{"formula": "hydroxylated β-Ga2O3(010), with 5.8 terminal OH and 5.8 bridging OH per nm²", "case": "etch step *Ga + *OH + HF(g) → *Ga-F + H2O(g) (HF turning OH into H2O), 1.37 nm² cell", "xc": "r2SCAN+rVV10", "Ga-F distance at the transition state (a bond that the reaction forms) [Å]": 2.40, "O-H distance at the transition state (a bond that the reaction forms) [Å]": 1.32, "F-H distance at the transition state (a bond that the reaction breaks) [Å]": 1.08, "O-Ga distance at the transition state (a bond that the reaction breaks) [Å]": 1.91}